Simulation summary

Calculations on As_O in ferroelectric orthorhombic HfO2 (substitutional site 4a, first coordination shell 3 × Hf and 1 × O, average site-to-neighbour distance 2.21 Å) with r2SCAN with HSE06 band edges (remark: this method missed its lab check) yield a maximum stable charge state, q_max of 7 e. Calculations on a Sn_Ga-Zn_Ga pair in β-Ga2O3 (energetically preferred configuration in each charge state) with HSEsol (remark: its two charges lie on unlike sites or axes; not checked against measurements) yield a (+/0) defect level above the top of the valence band of 0.51 eV, a pressure coefficient of the energy separation from the VBM up to the (+1/0) level of 1 meV/GPa and a d[E_C − ε(+1/0)]/dP of 43 meV/GPa.